C6 Nb1 Ta5 (P-3m1, #164) / PBE / calculated band gap: 0.00 eV
Al6 O12 Sr1 Zr1 (C2, #5) / PBE / calculated band gap: 3.22 eV